| Crystal | System | Method | Remark | Mean separation of the defect's carbon atom from 3 neighbouring nitrogen atoms [Å] |
|---|---|---|---|---|
| β-silicon nitride | substitutional C on the Si site adjacent to substitutional Ge on the Si site, defect charge -2, C1 point symmetry | RPBE at r2SCAN's lattice | further local modes may be missing | 1.488 |